the study of doping limits (r2SCAN, against HSE06's band edges) predicts that Sr<sub>3</sub>Si<sub>2</sub> (space group P4<sub>3</sub>2<sub>1</sub>2) has a p-type doping limit relative to the valence band maximum of -0.17 eV and a depth of the n-type pinning level below the bottom of the conduction band of -0.125 eV.
DFT (r2SCAN) gives Fe<sub>4</sub>CaO<sub>6</sub> (space group Cmcm) a ΔH<sub>f</sub> of -1.87 eV/atom.
DFT (r2SCAN) predicts that a (0001) slab of Bi<sub>2</sub>PtZr<sub>6</sub> (space group P-62m) (remark: on the Zr3Pt side of (0001), nearest to Zr) has a r2SCAN E<sub>act</sub> for H<sub>2</sub>S_ads dissociation of 0.09 eV and a r2SCAN saddle-point energy for H<sub>2</sub>S dissociation of -0.951 eV.
DFT (r2SCAN) predicts that AlZr<sub>2</sub>B<sub>6</sub> (space group P6/mmm) has a D<sub>calc</sub> of 5.21 g cm⁻³, a signed distance to the hull of all other phases (positive above) of 62 meV per atom, a cohesion energy of 6.46 eV/atom and a N(E<sub>F</sub>) of 0.15 per eV per atom.
r2SCAN+U gives the (11-20) surface of Na2BaMnV2O8 (space group P-3) a γ<sub>surf</sub> of 0.73 J/m2.
DFT (r2SCAN) predicts that CeCu4Al2 (space group I4/mmm) has a D<sub>calc</sub> of 7.00 g cm⁻³, a signed distance to the hull of all other phases (positive above) of 24 meV per atom, a cohesion energy of 4.14 eV/atom and a N(E<sub>F</sub>) of 0.57 per eV per atom.
DFT (r2SCAN) predicts that Lu8Y7AlO16(O2)8 (space group Cm) has a magnetization M of 0.00 μB/atom.
r2SCAN+rVV10 predicts that a neutral Cu monovacancy in AlCdCuTe<sub>3</sub> (space group Cm) (Cu-rich limit) has a formation energy of 0.13 eV.
r2SCAN+U+rVV10 gives the (10-2) surface of cryolite-type Na3CuF6 (space group P21/c) a γ<sub>surf</sub> of 0.65 J/m2.
DFT (r2SCAN) gives Sn<sub>8</sub>Be<sub>16</sub>PdGe<sub>7</sub>As<sub>32</sub> (space group P2) a D<sub>calc</sub> of 5.09 g cm⁻³, a signed distance to the hull of all other phases (positive above) of 41 meV per atom, a cohesion energy of 3.50 eV/atom and a N(E<sub>F</sub>) of 0.11 per eV per atom.
DFT (r2SCAN) predicts that the (114) surface of HfTiRh2 (space group P4/mmm) has a workfunction of 3.69 eV.
DFT (r2SCAN) gives Ag<sub>32</sub>ZrY<sub>31</sub> (space group Im-3m) a bulk elastic modulus of 73 GPa.
HSE06, as a correction to r2SCAN+rVV10 gives a (110) slab of zincblende magnesium telluride an IP_HSE06 of 6.35 eV and a depth of the HSE06 conduction band minimum below the vacuum level of 3.02 eV.
an optimally tuned hybrid (PBE-based) predicts that Sr<sub>2</sub>P<sub>2</sub>Se<sub>6</sub> (space group P2<sub>1</sub>/c) has a tuned short-range exact-exchange admixture of 34.6 % and a Wannier function spread (tuning orbital) of 4.36 Å².
HSE06+D3 predicts that TaSe<sub>7</sub>F<sub>48</sub> (space group R-3) has a V/N of 14.9 Å³/atom.
r2SCAN, against HSE06's band edges predicts that Ni at the Cu position in bismuth copper oxysulfide (space group P4/nmm) has a donor ionisation energy (E<sub>C</sub> − E<sub>D</sub>) of 0.47 eV, an energy separation between the deepest defect level and the nearest band edge of 0.47 eV and a dopant acceptor ionization energy E<sub>A</sub> − E<sub>V</sub> of 0.98 eV.
the study of a defect (r2SCAN+rVV10, against HSE06's band edges) predicts that an interstitial H atom in cotunnite-type tin(II) chloride has a defect formation energy at mid-gap under the most favorable growth conditions of 1.58 eV.
DFT (r2SCAN) predicts that CuNiUSi<sub>2</sub> (space group I-4m2) has a degree of elongation of the equilibrium particle shape of 1, a degree of flatness of the equilibrium particle shape of 1.17, a percentage of total facet area from the dominant form in the equilibrium morphology of 43 %, a ⟨γ⟩_Wulff of 1.677 J/m2, a formation energy of a 5 nm nanoparticle of -0.342 eV/atom and a Wulff shape sphericity Ψ of 0.94.
DFT (r2SCAN) gives a (110) slab of AlTi<sub>2</sub>Ge<sub>3</sub> (space group Amm2) a γ<sub>surf</sub> of 1.41 J/m2.
DFT (r2SCAN) predicts that Ga<sub>2</sub>Ti<sub>6</sub>O (space group C2/m) (spin polarization neglected) has a ΔH<sub>f</sub> of -0.97 eV/atom.
DFT (r2SCAN) predicts that RuZnO<sub>4</sub> (space group P2/c) has a calculated bandgap of 0.08 eV.
DFT (r2SCAN) predicts that a (0001) slab of zirconium thallium carbide MAX phase (remark: on the Zr side of (0001), next to Zr) has a r2SCAN dissociative adsorption energy of H<sub>2</sub> (adjacent fragments) of -2.59 eV.
As measured, WO3 (P21/c) has a bulk modulus of 27 GPa. DFT (r2SCAN) predicts that tungsten(VI) oxide (space group R3c) has a bulk elastic modulus of 40 GPa.
DFT (PBEsol) predicts that SrZnBi2 (space group I4/mmm) has a magnetization M of 0.00 μB/atom.